DFT results

| formula | symmetry | case | method | remark | result |
|---|---|---|---|---|---|
| 2×1-reconstructed Si(100) slab with both atoms of every dimer singly F-terminated | - | N atom (bonded to 2 C and Sn, and to Si of the surface) of intact adsorbed Sn(NMe2)4, areal coverage of 0.85 per square nanometer | r2SCAN ΔSCF on r2SCAN+rVV10 geometries | not checked against measurements; at best metastable, as a reacted form is lower | N 1s BE shift vs. N bonded to 2 C and Sn in Sn(NMe2)4(g) 2.00 eV; N 1s XPS binding energy shift due to initial-state effects, relative to N attached to 2 C and Sn in tetrakis(dimethylamino)tin (TDMASn) vapor 3.82 eV; ΔEFS(N 1s) relative to N bonded to 2 C and Sn in gaseous Sn(NMe2)4 -1.82 eV |
| pristine Fe(100) | - | recoil ejection of Fe from the surface, 5.865 eV of kinetic energy imparted along the outward normal to the outermost Fe, bound to the surface by 9 Fe–Fe bonds, 0.65 nm² supercell at 0 K, one MD run | r2SCAN molecular dynamics | - | atomic-sphere magnetic moment of the Fe at t = 13.22 fs 3.33 μB; atomic-sphere magnetic moment of the Fe at t = 24.24 fs 3.43 μB; atomic-sphere magnetic moment of the Fe at t = 39.38 fs 3.46 μB; atomic-sphere magnetic moment of the Fe at t = 54.33 fs 3.49 μB; atomic-sphere magnetic moment of the Fe at t = 76.26 fs 3.55 μB; atomic-sphere magnetic moment of the Fe at t = 103.95 fs 3.60 μB |
| HfZrO4 | Pc | Al on Zr's site next to Ta on Hf's site, polar orthorhombic phase, Hf and Zr in alternate (001) planes, charge 0, atom: Al with 6 O at 1.90 to 2.10 Å, part of the defect | r2SCAN ΔSCF | such values missed their lab check, which had only other elements | ΔEB(Al 2p) relative to Al_Hf (q = -1) 0.05 eV; initial-state Al 2p binding-energy shift with respect to the Al_Hf defect with charge -1 0.03 eV; final-state relaxation contribution to the Al 2p BE shift (reference: Al on the Hf sublattice at charge -1) 0.02 eV |
| adlayer of atomic Al on Al/Cu-terminated θ-CuAl2(101) | - | A = 1.41 nm² | r2SCAN+rVV10//rev-vdW-DF2 | not checked against measurements; lies above a mixture of thinner and denser layers in rev-vdW-DF2 | adlayer formation energy per adsorbate at 6.4/nm², with bulk Al as the reference state -0.03 eV; adlayer formation energy per adsorbate at 8.5/nm², with bulk Al as the reference state -0.05 eV; adlayer formation energy per adsorbate at 10.7/nm², with bulk Al as the reference state -0.05 eV |
| amorphous In-Zn oxide (In:Zn = 5:1) | - | O atom (bonded to 3 In and 1 Zn at 2.08 to 2.32 Å), defect-free, quenched sample 7 | r2SCAN with semicore states | such values missed their lab check; a learned potential made the glass | ¹⁷O quadrupolar coupling constant C_Q 1.81 MHz |
| Ti2CN | I41/amd | V migration by the vacancy mechanism, an ordered alloy, on Ti's site, paired with a vacancy of Ti | DFT-r2SCAN | this method missed its lab check | activation energy of diffusion at a fixed vacancy concentration 4.09 eV |
| ZrSiO4 | I41/amd | vacancy of Zr next to interstitial H, charge -1 | DFT-r2SCAN | such values missed their lab check | defect-induced change in the 2p binding energy of one silicon atom 2.8 Å from the center of the defect (initial-state model, relative to the perfect crystal) -0.72 eV; defect-induced change in the 1s binding energy of one oxygen atom 2.8 Å from the center of the defect (initial-state model, relative to the perfect crystal) -1.37 eV; defect-induced change in the 1s binding energy of one oxygen atom 2.9 Å from the center of the defect (initial-state model, relative to the perfect crystal) 2.28 eV; defect-induced change in the 2p binding energy of one silicon atom 3.0 Å from the center of the defect (initial-state model, relative to the perfect crystal) 0.02 eV; defect-induced change in the 2p binding energy of one silicon atom 3.3 Å from the center of the defect (initial-state model, relative to the perfect crystal) -0.06 eV; defect-induced change in the 1s binding energy of one oxygen atom 3.5 Å from the center of the defect (initial-state model, relative to the perfect crystal) -0.36 eV |
| CdTe | - | nearest-neighbor V_Te–P_Te pair, charge +1, Cs symmetry, local vibrational mode: the highest of 4 found about its light atoms, mainly a stretch of Cd-P | HSE06 at r2SCAN's lattice | - | ω_harm (64-site cell, 1 k-point) 337 cm-1 |